Calculated properties

epsilon-Ag3Sn in Pmmn, -2% biaxial strain in the (100) plane | GGA-PBEsol | DOS within ~0.2 eV of EF 0.261 states/eV per atom | energy relative to the unstrained structure 6.033 meV atom⁻¹ | half-trace of the in-plane stress tensor (compression negative) -2.813 GPa
ZnHg2SSe2 in P3m1, #156 | GGA-PBEsol | DOS within ~0.2 eV of EF 0.439 states/eV per atom
Ag2ZnSiSSe3 in Cm, #8, -1.2% (001) biaxial strain | r²SCAN | volume 23.1 Å^3/atom
montroydite (HgO) in Pnma, +1.5% uniaxial strain along [100], other dimensions held | rev-vdW-DF2 | effective mass of electrons 1.30 m₀
Ta2Nb2MoP5 in P-6m2, #187, 13% unlike-species pairs, P-6m2 ordering | r²SCAN | DOS within ~0.4 eV of EF 0.286 states/eV per atom
CS2 in Pbcn, #60 | r²SCAN+D3(BJ) (remark: doubtful) | effective mass of electrons 1.38 m₀
Ca2LaBiO6 in C2/m | r²SCAN | directionally averaged hole effective mass (harmonic mean) 1.570 m₀ | Hill shear modulus 48.38 GPa | E_VRH 128.2 GPa | ν_VRH 0.325 | vL (polycrystal) 5.719 km s⁻¹
Cl in C2/m, #12 | PBEsol+D3 (remark: doubtful: it includes the strain energy of another functional's geometry) | energy per atom referenced to the P21/c structure 12.41 meV atom⁻¹
Y2FePt3Si4 in P-4m2, #115 | SevenNet-l3i5 (machine-learned potential) | bulk modulus B 154 GPa
CH6BF4N3 in R3m, #160, external pressure of 2 GPa | HSE06+BSE | binding energy of the lowest Q = 0 exciton 1.902 eV | optical gap (lowest bright exciton) 5.547 eV | RI at 589 nm (incl. excitons) 1.580
PtGe2 in Pnnm | rev-vdW-DF2 | ΘD (elastic) 274.9 K
Hf4FeZn3 in P4/mmm, #123, ferromagnetic (001) sheets with alternating magnetization | DFT-LDA | magnetic moment per atom 0.00 μ_B/atom